| crystal | space group | method | remark | result |
|---|---|---|---|---|
| potassium barium tantalum oxide (KBa2TaO5) | Immm | MACE-MPA-0 (machine-learned potential) | - | bulk modulus 74 GPa |
| vanadium niobium carbide (V2Nb4C3) | P-3m1 | r2SCAN+SOC | - | calculated Eg 0.0 eV |
| Ca2SrBr6 | P-62m | HSE | - | volume 29 Å3/atom |
| Sr4CdCuP2As2 | Pm | HSE | - | calculated Eg 0.0 eV |
| GaCl2I | P-1 | HSE06+BSE | - | binding energy of the first direct exciton 1.884 eV; lowest bright exciton energy 3.446 eV; refractive index n at 589 nm with electron-hole interaction 1.947 |
| In3Al3P5N | P3m1 | optB86b-vdW | doubtful: it includes the strain energy of another functional's geometry | heat of formation -0.4 eV/atom |
| hafnium titanium silicide (HfTiSi) | P-62m | r2SCAN+rVV10 | - | volume 17 Å3/atom |
| MgZrF6 | Fm-3m | PET-MAD-S 1.6+D3(BJ) (machine-learned potential) | - | volume 16 Å3/atom |